According to vdW-DF-cx, Zr2N (P42/mnm) has a density of states within about 0.2 eV of the Fermi level of 0.515 states/eV per atom.
According to PBEsol, the (100) facet of YRu2P2 (I4/mmm) (10.0 Å film) has a density of states within about 0.2 eV of the Fermi level of 0.492 states/eV per atom.
According to rSCAN, the (11-20) facet of AgAuSSe (R3m) (8.0 Å film) has a density of states within about 0.2 eV of the Fermi level of 0.501 states/eV per atom.
At the PBEsol level, the (0001) surface of Li2AgP (P63/mmc) (15.3 Å film) shows a density of states within about 0.2 eV of the Fermi level of 0.075 states/eV per atom.
At the r2SCAN level, the (11-20) surface of TiTaCN (R3m) (7.7 Å film) (remark: doubtful) shows a density of states within about 0.2 eV of the Fermi level of 0.367 states/eV per atom.
According to LDA, Fe2CoCu (Pmmm) has a density of states within about 0.2 eV of the Fermi level of 1.016 states/eV per atom, a mean Fermi velocity of 2.659 10⁵ m/s, a spin polarisation near the Fermi level of -40.49 % and a largest spin moment on one atom of 2.456 μB.
At the PBE level, the (100) facet of CaMnSi (P4/nmm) (5.9 Å film) shows a density of states within about 0.2 eV of the Fermi level of 0.696 states/eV per atom, a spin polarisation near the Fermi level of 1.60 % and a largest spin moment on one atom of 2.448 μB.
At the PBE level, the (0001) facet of hcp silver (9.5 Å film) shows a density of states within about 0.2 eV of the Fermi level of 0.304 states/eV per atom.
At the AM05 level, the (110) facet of B2 LuAu (Pm-3m) (20.0 Å film) shows a density of states within about 0.2 eV of the Fermi level of 0.574 states/eV per atom.
At the LDA level, the (110) facet of TiVC2 (P4/mmm) (16.8 Å film) shows a density of states within about 0.2 eV of the Fermi level of 0.376 states/eV per atom.
At the PBE level, the (11-20) facet of ordered W0.5Mo0.5N (P3m1) (7.3 Å film) shows a density of states within about 0.2 eV of the Fermi level of 0.469 states/eV per atom.
At the PBE level, the (11-20) facet of titanium monosulfide (P-6m2) (9.8 Å film) shows a density of states within about 0.2 eV of the Fermi level of 0.807 states/eV per atom.
According to LDA, the (11-20) facet of Zr2AlC MAX phase (P63/mmc) (4.9 Å film) has a density of states within about 0.2 eV of the Fermi level of 0.805 states/eV per atom.
At the r2SCAN level, the (110) surface of MnAu4 (I4/m) (4.6 Å film) shows a density of states within about 0.2 eV of the Fermi level of 0.311 states/eV per atom, a spin polarisation near the Fermi level of -6.90 % and a largest spin moment on one atom of 4.235 μB.
At the LDA (VWN) level, the (110) facet of CdIn (P4/nmm) (6.7 Å film) (remark: doubtful: the k-mesh, or the interpolation on it, may be too coarse) shows a density of states within about 0.2 eV of the Fermi level of 0.401 states/eV per atom.
According to LDA, the (001) facet of cobalt arsenide (Pnma) (5.9 Å film) has a density of states within about 0.2 eV of the Fermi level of 0.666 states/eV per atom and a largest spin moment on one atom of 0.000 μB.
At the r2SCAN level, the (110) facet of CuSn4 (Ccce) (5.6 Å film) shows a density of states within about 0.2 eV of the Fermi level of 0.389 states/eV per atom.
At the LDA level, the (010) facet of TaW3Si8 (Cmmm) (7.9 Å film) shows a density of states within about 0.2 eV of the Fermi level of 0.606 states/eV per atom.
According to LDA, the (111) surface of AuSn2 (Fm-3m) (3.8 Å film) (remark: doubtful) has a density of states within about 0.2 eV of the Fermi level of 0.563 states/eV per atom.
According to PBE, the (110) facet of beta-PtAl (17.3 Å film) has a density of states within about 0.2 eV of the Fermi level of 0.362 states/eV per atom.
At the PBE+D3(BJ) level, VTeSe (P3m1) shows a density of states within about 0.2 eV of the Fermi level of 0.591 states/eV per atom, a mean Fermi velocity of 3.118 10⁵ m/s, a spin polarisation near the Fermi level of 1.59 % and a largest spin moment on one atom of 0.759 μB.
According to LDA, the (100) surface of Ti2IrNiSi2 (Pmn21) (3.7 Å film) has a density of states within about 0.2 eV of the Fermi level of 1.048 states/eV per atom.
At the PBEsol level, the (10-10) facet of Mn3Ir (P63/mmc) (4.4 Å film) (remark: doubtful) shows a density of states within about 0.2 eV of the Fermi level of 1.432 states/eV per atom.
According to PBEsol, the (010) surface of CoCuGaAs (Pmn21) (11.5 Å film) has a density of states within about 0.2 eV of the Fermi level of 0.619 states/eV per atom.